First-principles data

With r2SCAN, we obtain for Zn$_{2}$Pb$_{2}$PBi$_{2}$Sb in P1, triclinic (remark: doubtful: it includes the strain energy of another functional's geometry) a ΔE$_{f}$ of 0.03 eV/atom.
With PBEsol, we obtain for GaAlPd$_{2}$ in P4/mmm, tetragonal (2 + 2 superlattice) a density of electronic states g(E) within roughly 0.4 eV on either side of the Fermi level of 0.335 states/eV per atom, a Hill-averaged shear modulus G$_{H}$ of 39.04 GPa, a VRH Young's modulus of 108.5 GPa, a Poisson's ratio ν$_{H}$ in the Hill approximation of 0.389, a longitudinal wave velocity of the polycrystalline aggregate of 4.884 km s⁻¹ and a speed of sound (shear waves, polycrystal) of 2.079 km s⁻¹.